Simulation summary

| compound | symmetry | system | theory | remark | change in relaxed work of separation per Mo atom (bulk-to-surface segregation energy, negative if embrittling) [eV] | change in relaxed work of separation ΔW_sep/W_sep,0 relative to the pure crystal [%] |
|---|---|---|---|---|---|---|
| Cu | Fm-3m | cleavage fracture on a (111) plane decorated with Mo_Cu substitutional defects, 4.52 Mo per nm² or 1 per 4 primitive cells of the plane, neutral cell, cut between atomic planes 2.06 Å apart | RPBE on rescaled r2SCAN geometries | the same calculation in r2SCAN missed its lab check | 0.29 | 9.1 |